BaPoO₃ (Imma) by HSE06 -> calculated minimum direct energy gap 0.34 eV
cubic ZrOS by HSE06 -> calculated minimum direct energy gap 4.24 eV
MgZnScAlS5 (Pm) by HSE06 -> calculated minimum direct energy gap 2.63 eV
ZrSn2O6 (P21/c) by r2SCAN+rVV10 -> calculated minimum direct energy gap 2.47 eV
K₈SrCaW₄ReO₂₀(AsO₄) (P1) by HSE06 -> calculated minimum direct energy gap 3.99 eV, density 3.89 g/cm³, energy above the convex hull of competing phases 22 meV/atom
NiWSiO6 (P2) by r2SCAN+U -> calculated minimum direct energy gap 2.82 eV
ZrMoO₅ (P2₁/c) by r2SCAN+rVV10 -> calculated minimum direct energy gap 2.47 eV
YAl₄N₅ (P2₁) by r2SCAN -> calculated minimum direct energy gap 4.24 eV
Li7P3S11 (P-1) by r2SCANh -> calculated minimum direct energy gap 3.70 eV, density 1.93 g/cm³, energy above the convex hull of competing phases 26 meV/atom
SrZnAl₂S₅ (C222) by r2SCAN -> calculated minimum direct energy gap 2.19 eV
SrBS3 (P-1), no spin by r2SCAN -> calculated minimum direct energy gap 2.19 eV
YCu3O6 (P6/mmm) by r2SCAN -> calculated minimum direct energy gap 1.15 eV
BaYO(BO₃) (C2/m) by r2SCAN -> calculated minimum direct energy gap 4.89 eV
Cd₃BeTe₄ (I-42m) by HSE06 -> calculated minimum direct energy gap 1.99 eV, density 5.64 g/cm³, energy above the convex hull of competing phases 23 meV/atom
NbNSe (R-3m) by HSE06 -> calculated minimum direct energy gap 0.65 eV, calculated E_gap with SO coupling 0.28 eV
Mn₂SiO₄ (I-42d) by HSE06 -> calculated minimum direct energy gap 4.20 eV
farringtonite-type Co3(PO4)2 (P21/c) by r2SCAN+U -> calculated minimum direct energy gap 3.61 eV
Cs2Au2HgBi2 (C2/m) by HSE06 -> calculated minimum direct energy gap 2.06 eV, calculated E_gap with SO coupling 1.51 eV
ScAlO₃ (R-3) by HSE06 -> calculated minimum direct energy gap 6.47 eV
BeAl2Ge2As4 (C2) by r2SCAN+rVV10 -> calculated minimum direct energy gap 1.09 eV
Li₃CaCuTe₃ (R3m) by HSE06 -> calculated minimum direct energy gap 2.68 eV
SrCoN (Cmcm) by HSE06 -> calculated minimum direct energy gap 1.55 eV, density 4.53 g/cm³, energy above the convex hull of competing phases 46 meV/atom
Al₂ZrO₅ (Pbam) by HSE06 -> calculated minimum direct energy gap 4.27 eV, calculated E_gap with SO coupling 4.27 eV
ZrRu2O5 (Pnma) by r2SCAN -> calculated minimum direct energy gap 0.60 eV
BaCuRuO₅ (P4₂/mmc) by HSE06 -> calculated minimum direct energy gap 2.26 eV
SmBiO₄ (P2₁/c) by r2SCAN (remark: 4f levels left out) -> calculated minimum direct energy gap 1.46 eV
Mg₂HfSe₄ (Cmmm) by HSE06 -> calculated minimum direct energy gap 1.81 eV, calculated E_gap with SO coupling 1.64 eV
Cu2Zr2O5 (P-1) by r2SCAN -> calculated minimum direct energy gap 0.50 eV
Sr₂YBiSe₅ (C2/m) by r2SCAN+rVV10 -> calculated minimum direct energy gap 2.34 eV
YMgPTe (Pnma) by HSE06 -> calculated minimum direct energy gap 1.24 eV
NiPtS2 (Pmna) by HSE06 -> calculated minimum direct energy gap 1.89 eV, density 7.64 g/cm³, energy above the convex hull of competing phases 80 meV/atom
Th2COTe (Cccm) by HSE06 -> calculated minimum direct energy gap 1.48 eV